Simulation summary

DFT (LDA) gives TiNBr (space group #166) (lattice fixed to that of ZrNBr) (remark: without LO-TO splitting) a top zone-centre optical mode of 737 cm-1.

HSE06+D3(BJ) gives La₂SeF₂Cl₂ (space group #166) (remark: without LO-TO splitting) a top zone-centre optical mode of 331 cm-1.

SevenNet-l3i5+D3(BJ) (machine-learned potential) gives BaSnZr₂O₆ (space group #44) (remark: without LO-TO splitting) a top zone-centre optical mode of 775 cm-1.

PBEsol+D4+SOC predicts that FrCs3Br4 (space group Cmmm) (remark: without LO-TO splitting) has a top zone-centre optical mode of 87 cm-1.